First-principles data

When BaAs2 (P21/m) is calculated with GGA-PBEsol, the mean distance from the Ba site to its 9 nearest neighbours is 3.360 Å.